Calculated properties

1. substrate-free Hf0.5Zr0.5O2 film with a thickness of 6 cation layers, cut parallel to the (010) plane of the polar Pca21 crystal, polar axis c, Hf and Zr in alternate planes, with 2 H2O taken up on each face per 27 Å² cell: HSE06 on r2SCAN+rVV10 geometries (remark: not checked against measurements; the bare film is only metastable; sensitive to the arrangement of H) IP − IP_bare (each from the bulk valence band edge and averaged over both faces) -0.46 eV